{"compound": "Ag5CuSn2", "space_group": "Pm", "system": "+3% biaxial strain in the (001) plane, other dimensions held", "method": "PBE", "mean NN distance [Å]": 2.942, "distance from silver to the closest atom in its first coordination shell [Å]": 2.912, "maximum first-shell Ag–neighbour separation r_max [Å]": 3.168}
{"compound": "Y2Se2Te", "space_group": "I-4m2, tetragonal", "method": "PBE", "calculated minimum direct energy gap [eV]": 0.693}
{"compound": "InTlNP", "space_group": "R3m, rhombohedral", "system": "at p = 3 GPa", "method": "PET-MAD-S 1.6 (machine-learned potential)", "V/N [Å3/atom]": 20}
{"compound": "t-ZrO2", "system": "at p = 8 GPa", "method": "LDA", "remark": "doubtful", "hole effective mass (harmonic mean over directions) [m_0]": 1.114}